Computed values

Compound; Case; Functional; Remark; Result
the reaction SiClF2* → SiClF* + F* on Si-terminated TaSi2(10-12); -; rev-vdW-DF2; "this method missed its lab check; the top lies below the separated reactants or products"; forward activation barrier from the adsorbed reactant 0.22 eV
loss of a C atom from COH* to the Si-terminated NiSi2(111) surface, leaving OH* + C*; -; RPBE//rev-vdW-DF2; -; forward activation barrier from the adsorbed reactant 0.76 eV
scission of surface-bound Ti(HF)(NH)F into surface-bound Ti(NH)F and HF on the N/Ti termination of TiN(100); -; optB88-vdW//rev-vdW-DF2; "the same calculation in rev-vdW-DF2 missed its lab check; freeing the products takes more than this barrier; a reactant or product has no intact minimum"; forward activation barrier from the adsorbed reactant 0.19 eV
dissociation of adsorbed H2O into adsorbed OH and H on O-precovered Rh(111) (11.9 O atoms per nm²); supercell area of 1.01 nm²; rev-vdW-DF2; this method missed its lab check on clean surfaces' barriers; "forward activation barrier from the adsorbed reactant 1.52 eV; reverse barrier referenced to the products adsorbed separately 0.18 eV; ETS − E(gas-phase reactant) 0.87 eV; transition-state energy relative to that on the clean surface, both referenced to the gas phase 0.45 eV"
CH2NH2* dissociation to CH2NH* + H* over Si-terminated HfSi(210) (lattice constants b < c < a); -; RPBE//rev-vdW-DF2; -; forward activation barrier from the adsorbed reactant 0.99 eV
bond-breaking step MoO2Cl2* → MoO2Cl* + chlorine adatom on molybdenum (110) with a preadsorbed NH density of 10.7 nm⁻²; supercell area of 1.12 nm²; rev-vdW-DF2; "this method missed its lab check on clean surfaces' barriers; the layer rearranges into a higher form than its reference, and a lower one may exist; only an estimate, as no saddle converged"; "forward activation barrier from the adsorbed reactant 0.85 eV; ETS − E(gas-phase reactant) -1.88 eV; transition-state energy relative to that on the clean surface, both referenced to the gas phase 2.61 eV"
splitting of CCCCC* into co-products CCC* and C2* on the (0001) face of ruthenium; -; rev-vdW-DF2; "this method missed its lab check; the barrier may be too low, as DFT didn't follow the whole path"; forward activation barrier from the adsorbed reactant 1.20 eV
the reaction Ru(CH3)Cl3* → RuCl3* + CH3* on Al-terminated RuAl(100); -; rev-vdW-DF2; "this method missed its lab check; further bonds break past the saddle"; forward activation barrier from the adsorbed reactant 1.11 eV
CCCH2O* → CCCHO* + H* on Cu(111); -; r²SCAN+rVV10//rev-vdW-DF2; the same calculation in rev-vdW-DF2 missed its lab check; forward activation barrier from the adsorbed reactant 1.07 eV
bond scission in CHC* to give CH* and C* on the RhSi(011) slab terminated by Si atoms (structure type MnP, bulk cell with b < a < c); -; optB88-vdW//rev-vdW-DF2; the same calculation in rev-vdW-DF2 missed its lab check; forward activation barrier from the adsorbed reactant 2.63 eV
elementary step SiCl2OH* + * → SiCl2* + OH* on Si-terminated Mo3Si(110); -; optB88-vdW//rev-vdW-DF2; the same calculation in rev-vdW-DF2 missed its lab check; forward activation barrier from the adsorbed reactant 0.67 eV
the reaction Mo(N(CH3)2)4(NH3)* → Mo(HN(CH3)2)(N(CH3)2)3(NH2)* on Mo/N-terminated β-Mo2N(001); -; RPBE//rev-vdW-DF2; only an estimate, as no saddle converged; forward activation barrier from the adsorbed reactant 0.43 eV
formation of CHNH* and an adsorbed hydrogen atom from CHNH2* on silicon-terminated C49-type TiSi2(021) (Miller indices for a < c < b); -; r²SCAN+rVV10//rev-vdW-DF2; "the same calculation in rev-vdW-DF2 missed its lab check; the surface itself rearranges"; forward activation barrier from the adsorbed reactant 0.96 eV
dissociation step *CCN → *CN + *C on the (111) facet of Al3Sc terminated by both Al and Sc; -; rev-vdW-DF2; this method missed its lab check; forward activation barrier from the adsorbed reactant 1.53 eV
the reaction Al(C2H5)3* → Al(C2H5)2* + C2H5* on Al-terminated θ-CuAl2(001) precovered with 1.1 dmap per nm²; 1.83 nm² cell, dmap: 1-dimethylamino-2-propoxide; rev-vdW-DF2; "this method missed its lab check on clean surfaces' barriers; it may split as it lands; the saddle has no imaginary mode on a rigid slab; the saddle is mainly another motion than the bond's breaking"; forward activation barrier from the adsorbed reactant 0.24 eV
the reaction CH2CHC* → CHCHC* + H* on Co(0001); -; rev-vdW-DF2; this method missed its lab check; forward activation barrier from the adsorbed reactant 0.45 eV
the reaction MoF* → Mo* + F* on Si-terminated tetragonal MoSi2(112); -; r²SCAN+rVV10//rev-vdW-DF2; the same calculation in rev-vdW-DF2 missed its lab check; forward activation barrier from the adsorbed reactant 0.63 eV
elementary step Ta(CH3O)2* + * → Ta(CH3O)* + CH3O* on Al-terminated Al3Ta(110); -; RPBE//rev-vdW-DF2; "the saddle has no imaginary mode on a rigid slab; an earlier saddle may be higher"; forward activation barrier from the adsorbed reactant 0.75 eV
loss of one Br atom from adsorbed SiBr2I2 to the surface, forming SiBrI2* and Br*, on Si-terminated WSi2(112) in the tetragonal phase; -; RPBE//rev-vdW-DF2; "an adsorbate has partly split; a pose with a barely broken bond is lower"; forward activation barrier from the adsorbed reactant 0.03 eV
elementary step CpH* → (Cp)* + H* on the Si termination of CoSi2(111); -; rev-vdW-DF2; this method missed its lab check; "forward activation barrier from the adsorbed reactant 1.00 eV; ETS − E(gas-phase reactant) -0.07 eV"
surface dissociation step CH3CCHC(CH3)O* + * → CH3CCHCCH3* + O* on Co/Si-terminated CoSi(100); -; optB88-vdW//rev-vdW-DF2; the same calculation in rev-vdW-DF2 missed its lab check; forward activation barrier from the adsorbed reactant 0.51 eV
N(CH3)2 loss from surface-bound Al(N(CH3)2), with both fragments remaining adsorbed, on Al/Ir-terminated IrAl(110); -; r²SCAN+rVV10//rev-vdW-DF2; the same calculation in rev-vdW-DF2 missed its lab check; forward activation barrier from the adsorbed reactant 1.42 eV
the reaction SiH3CH3* → SiH2CH3* + H* on Si-terminated NbSi2(10-12); -; r²SCAN+rVV10//rev-vdW-DF2; the same calculation in rev-vdW-DF2 missed its lab check; "forward activation barrier from the adsorbed reactant 0.03 eV; ETS − E(gas-phase reactant) -0.88 eV"
the reaction cyclo[C(CH3)CH2CH2CH2CH2]* → cyclo[C(CH3)CH2CH2CH2CH]* + H* on Si-terminated ZrSi2(021) (axes c < a < b); -; optB88-vdW//rev-vdW-DF2; the same calculation in rev-vdW-DF2 missed its lab check; forward activation barrier from the adsorbed reactant 1.34 eV
CHNH* → CNH* + H* on Ir(111); -; rev-vdW-DF2; this method missed its lab check; forward activation barrier from the adsorbed reactant 0.95 eV
reaction AlH3(N(CH3)3)* → AlH3* + N(CH3)3* on Al-terminated γ-TiAl(110); -; r²SCAN+rVV10//rev-vdW-DF2; "the same calculation in rev-vdW-DF2 missed its lab check; the slab's lower magnetic state isn't used"; "forward activation barrier from the adsorbed reactant 1.14 eV; ETS − E(gas-phase reactant) -1.02 eV"
reaction CHNH2* → NH2* + CH* on Ru/Si-terminated CsCl-type RuSi(110); -; optB88-vdW//rev-vdW-DF2; the same calculation in rev-vdW-DF2 missed its lab check; forward activation barrier from the adsorbed reactant 1.27 eV